First-principles data

In4BrCl3 [Cm]
functional: revTPSS
remark: doubtful: it includes the strain energy of another functional's geometry
excess enthalpy over a mechanical mixture of Cmcm InBr and Cmcm InCl: 5.135 meV per atom